First-principles data

With DFT (r2SCAN), we obtain for the (010) surface of Sr2Ag2Ge [C2/c] (11.9 Å film) a mean distance to the nearest neighbour of 2.917 Å, a distance between the film's outermost nuclei of 10.81 Å and a shortest distance between two atoms of 2.639 Å.